Calculated properties

| crystal | space group | system | method | remark | result |
|---|---|---|---|---|---|
| amorphous HfO2 film on amorphous In2O3 | - | Hf atom (bonded to 6 O at 2.03 to 2.36 Å; 3.1 Å from the defect's centre; 0.5 Å into the amorphous HfO2 from the interface) at an O vacancy with added N (charge +4; spin moment 1 μB; 0.3 Å into the amorphous In2O3 from the interface) in a stack | r2SCAN ΔSCF on HSE06 geometries | atoms' shifts narrowly missed their lab check; one small model of the interface; the mean of any spin-split line; includes a wider rearrangement of the stack; atoms move off their sites; the frozen core made Hf's shifts 21% too large in test molecules | Hf 4f core-level shift with respect to the mean binding energy in the interior of a-HfO2 without the defect 0.55 eV |
| a-HfO2/1L-WSe2 heterostructure | - | Hf atom (bonded to 6 O at 1.97 to 2.25 Å and 1 F at 2.13 Å; bonded to the added F; 2.3 Å into the amorphous HfO2 from the interface) at an O dangling bond (backed by two Hf) with F in place of the O (charge 0; 1.4 Å into the amorphous HfO2 from the interface) in a stack | r2SCAN ΔSCF on HSE06+D3(BJ) geometries | atoms' shifts narrowly missed their lab check; one small model of the interface; the frozen core made Hf's shifts 21% too large in test molecules | Hf 4f core-level shift with respect to the mean binding energy in the interior of a-HfO2 without the defect 0.21 eV |
| (001) silicon with HfO2 over an interlayer of SiO2 | - | Hf atom (bonded to 8 O at 2.08 to 2.46 Å; 2.1 Å into the amorphous HfO2 from the SiO2/HfO2 interface nearest the channel's upper face) in a stack | PBEsol ΔSCF on HSE06 geometries | atoms' shifts narrowly missed their lab check; one small model of the interface; a final state kept from drawing electrons into an empty level; the frozen core made Hf's shifts 21% too large in test molecules | Hf 4f core-electron binding energy shift (ΔCEBE), with the a-HfO2 interior average set to zero 0.33 eV; Hf 4f XPS shift (initial-state part, referenced to the average peak position inside the amorphous HfO2 film) 0.33 eV; total minus initial-state Hf 4f core-level shift (both relative to the mean line inside the amorphous HfO2) 0.00 eV |
| amorphous HfO2 film on amorphous InGaZn4O7 | - | Hf atom (bonded to 5 O at 1.98 to 2.11 Å; 3.2 Å from the defect's centre; 1.0 Å into the amorphous HfO2 from the interface) at an O vacancy with added 2 H (charge +2; 1.4 Å into the amorphous InGaZn4O7 from the interface) in a stack | PBEsol ΔSCF on HSE06 geometries | atoms' shifts narrowly missed their lab check; one small model of the interface; includes a wider rearrangement of the stack; atoms move off their sites; the frozen core made Hf's shifts 21% too large in test molecules | Hf 4f core-level shift with respect to the mean binding energy in the interior of a-HfO2 without the defect 0.05 eV; initial-state contribution to the Hf 4f core-level shift relative to the mean line position inside defect-free amorphous HfO2 0.01 eV; final-state contribution to the Hf 4f core-level shift relative to the mean line inside defect-free amorphous HfO2 0.04 eV |
| monoclinic HfO2 | P21/c | F on O's site next to In on Hf's site, charge -2, on the O site with 3 Hf at 2.04 to 2.14 Å, atom: Hf with 6 O at 2.00 to 2.33 Å and 1 F at 2.33 Å, 2.2 Å from the defect | r2SCAN ΔSCF | such values missed their lab check, which had only other elements; the frozen core may make Hf's shifts 10 to 20% too large | Hf 4f core-level shift relative to the perfect crystal -0.54 eV; Hf 4f initial-state CLS vs. defect-free bulk -0.22 eV; final-state contribution to the Hf 4f core-level shift relative to the perfect crystal -0.32 eV |
| alpha-Al2O3 | R-3c | F on O's site next to Hf on Al's site, charge -2, atom: Hf with 5 O at 2.08 to 2.46 Å, 1 F at 2.18 Å and 1 Al at 2.60 Å, part of the defect | PBEsol ΔSCF on r2SCAN geometries | such values missed their lab check, which had only other elements; the frozen core may make Hf's shifts 10 to 20% too large | Hf 4f BE shift referenced to the hafnium-on-aluminum defect with charge +1 -3.78 eV |
| tetragonal HfSiO4 | I41/amd, no. 141 | Bi_Hf defect, charge -1, atom: Hf with 8 O at 2.09 to 2.36 Å, 3.6 Å from the defect | PBEsol ΔSCF on r2SCAN geometries | such values missed their lab check, which had only other elements; the frozen core may make Hf's shifts 10 to 20% too large | Hf 4f core-level shift relative to the perfect crystal -0.35 eV |
| amorphous SiO2 with an orthorhombic Hf0.5Zr0.5O2(100) overlayer | - | Hf atom (bonded to 6 O at 2.03 to 2.58 Å and 1 N at 2.14 Å; bonded to the added N; 0.8 Å into the orthorhombic Hf0.5Zr0.5O2 from the interface) at an O vacancy with added N (charge +1; 0.6 Å into the orthorhombic Hf0.5Zr0.5O2 from the interface) in a stack | PBEsol ΔSCF on HSE06 geometries | atoms' shifts narrowly missed their lab check; one small model of the interface; the alloy is an ordered stand-in; includes a wider rearrangement of the stack; the frozen core made Hf's shifts 21% too large in test molecules | Hf 4f core-level shift relative to the same atom in the defect-free structure -0.04 eV; Hf 4f ΔBE, initial-state part (with defect minus without, same atom) 0.11 eV; final-state (screening) contribution to the Hf 4f binding energy shift relative to the same atom in the defect-free structure -0.15 eV |
| a-HfO2/1L-MoS2 heterostructure | - | Hf atom (bonded to 6 O at 2.07 to 2.21 Å; 2.1 Å from the defect's centre; 5.3 Å into the amorphous HfO2 from the interface) at an O vacancy (charge 0; 5.1 Å into the amorphous HfO2 from the interface) in a stack | r2SCAN ΔSCF on HSE06+D3(BJ) geometries | atoms' shifts narrowly missed their lab check; one small model of the interface; the frozen core made Hf's shifts 21% too large in test molecules | Hf 4f core-level shift with respect to the mean binding energy in the interior of a-HfO2 without the defect -0.78 eV |
| alpha-quartz SiO2 | P3221, no. 154 | Na_i-Hf_Si complex, charge +1, atom: Hf with 4 O at 1.92 to 1.96 Å, part of the defect | PBEsol ΔSCF on r2SCAN geometries | such values missed their lab check, which had only other elements; the frozen core may make Hf's shifts 10 to 20% too large | Hf 4f BE shift referenced to the hafnium-on-silicon defect with charge 0 0.89 eV |
| (001) silicon with Hf0.5Zr0.5O2 over an interlayer of SiO2 | - | Hf atom (bonded to 6 O at 1.97 to 2.41 Å; 4.3 Å from the defect's centre; 0.7 Å into the amorphous SiO2 from the SiO2/Hf0.5Zr0.5O2 interface nearest the channel's lower face) at interstitial H (charge +1; 2.8 Å into the amorphous SiO2 from the SiO2/Hf0.5Zr0.5O2 interface nearest the channel's lower face) in a stack | PBEsol ΔSCF on HSE06 geometries | atoms' shifts narrowly missed their lab check; one small model of the interface; a final state kept from drawing electrons into an empty level; the frozen core made Hf's shifts 21% too large in test molecules; includes this model's interface dipole | Hf 4f core-level shift with respect to the mean binding energy in the interior of a-Hf0.5Zr0.5O2 without the defect 0.87 eV; initial-state contribution to the Hf 4f core-level shift relative to the mean line position inside defect-free amorphous Hf0.5Zr0.5O2 0.63 eV; final-state contribution to the Hf 4f core-level shift relative to the mean line inside defect-free amorphous Hf0.5Zr0.5O2 0.24 eV |
| amorphous HfO2 film on amorphous In3GaZn2O8 | - | Hf atom (bonded to 6 O at 2.04 to 2.20 Å; 2.4 Å from the defect's centre; 1.3 Å into the amorphous HfO2 from the interface) at an O vacancy (charge 0; 0.7 Å into the amorphous In3GaZn2O8 from the interface) in a stack | HSE06 ΔSCF | atoms' shifts narrowly missed their lab check; one small model of the interface; the frozen core made Hf's shifts 21% too large in test molecules | Hf 4f core-level shift with respect to the mean binding energy in the interior of a-HfO2 without the defect -0.16 eV |
| amorphous HfO2 film on amorphous Al2O3 | - | Hf atom (bonded to 1 H at 1.91 Å and 6 O at 2.04 to 2.19 Å; bonded to the added H; 3.3 Å into the amorphous HfO2 from the interface) at interstitial H (charge -1; 3.5 Å into the amorphous HfO2 from the interface) in a stack | PBEsol ΔSCF on HSE06 geometries | atoms' shifts narrowly missed their lab check; one small model of the interface; includes a wider rearrangement of the stack; the frozen core made Hf's shifts 21% too large in test molecules | Hf 4f core-level shift with respect to the mean binding energy in the interior of a-HfO2 without the defect -0.52 eV; initial-state contribution to the Hf 4f core-level shift relative to the mean line position inside defect-free amorphous HfO2 -0.47 eV; final-state contribution to the Hf 4f core-level shift relative to the mean line inside defect-free amorphous HfO2 -0.05 eV |
| HfZrO4 | Pc | C on O's site next to Y on Zr's site, polar orthorhombic phase, Hf and Zr in alternate (001) planes, charge +1, on the O site with 2 Zr at 2.04 to 2.16 Å and 1 Hf at 2.13 Å, atom: Hf with 6 O at 2.01 to 2.27 Å and 1 C at 2.11 Å, 2.1 Å from the defect | PBEsol ΔSCF on r2SCAN geometries | such values missed their lab check, which had only other elements; the frozen core may make Hf's shifts 10 to 20% too large | Hf 4f core-level shift relative to the perfect crystal -0.55 eV |
| monoclinic Ga2O3 | - | Li_Ga-Hf_Ga complex, charge -1, on the Ga site with 6 O at 1.94 to 2.07 Å, atom: Hf with 6 O at 1.94 to 2.24 Å, part of the defect | PBEsol ΔSCF on r2SCAN geometries | such values missed their lab check, which had only other elements; the frozen core may make Hf's shifts 10 to 20% too large | Hf 4f BE shift referenced to the hafnium-on-gallium defect with charge +1 -1.05 eV |
| TiN(111)–Hf0.5Zr0.5O2–TiN(111) sandwich structure with Hf0.5Zr0.5O2 in the orthorhombic phase | - | Hf atom (bonded to 4 O at 2.00 to 2.17 Å, 1 H at 2.24 Å and 1 Ti at 2.96 Å; bonded to the added H; 2.8 Å into the orthorhombic Hf0.5Zr0.5O2 from the electrode's outer plane that the polarization points away from) at interstitial H (1.8 Å into the orthorhombic Hf0.5Zr0.5O2 from the electrode's outer plane that the polarization points away from) in a stack | PBEsol ΔSCF on r2SCAN geometries | atoms' shifts narrowly missed their lab check; one small model of the interface; the stack's own moments are left out; without the defect, a final state screened by an electron from the metal, up to 1 eV under the poorly screened one; a final state screened by an electron from the metal, up to 1 eV under the poorly screened one; the frozen core made Hf's shifts 21% too large in test molecules | Hf 4f core-level shift relative to the same atom in the defect-free structure -0.03 eV; Hf 4f ΔBE, initial-state part (with defect minus without, same atom) -0.05 eV; final-state (screening) contribution to the Hf 4f binding energy shift relative to the same atom in the defect-free structure 0.02 eV |
| rhombohedral LaAlO3 | R-3c, no. 167 | Sr_La-Hf_Al complex, charge 0, atom: Hf with 6 O at 2.00 to 2.03 Å, part of the defect | r2SCAN ΔSCF | such values missed their lab check, which had only other elements; the frozen core may make Hf's shifts 10 to 20% too large | Hf 4f BE shift referenced to the hafnium-on-aluminum defect with charge +1 -0.14 eV; initial-state term of ΔEB(Hf 4f) (reference: Hf on the Al site, defect charge +1) -0.14 eV; final-state contribution to the Hf 4f core-level shift relative to Hf on the Al site in charge state +1 0.00 eV |
| HfO2/SiO2 gate stack on Si0.75Ge0.25(001) biaxially strained to Si | - | Hf atom (bonded to 6 O at 1.97 to 2.20 Å; 4.9 Å into the amorphous HfO2 from the SiO2/HfO2 interface nearest the channel's upper face) in a stack | r2SCAN ΔSCF on HSE06 geometries | atoms' shifts narrowly missed their lab check; one small model of the interface; the alloy is an ordered stand-in; a final state kept from drawing electrons into an empty level; the frozen core made Hf's shifts 21% too large in test molecules | Hf 4f core-electron binding energy shift (ΔCEBE), with the a-HfO2 interior average set to zero 0.05 eV |